Compound, Symmetry, System, Functional, Remark, Isotropic ⁶⁷Zn hyperfine coupling a [MHz], Axial ⁶⁷Zn hyperfine coupling b (A∥ = a + 2b) [MHz]
wurtzite ZnO, P63mc, "Ag on Zn's site next to Na on Zn's site, charge 0, spin 1, about Cs symmetry, nucleus: Zn with 4 O at 1.95 to 2.02 Å, 3.25 Å from the atom with the most spin, mean of 2 alike", DFT-HSE06, the isotropic part lacks core polarization, -4.60, 0.47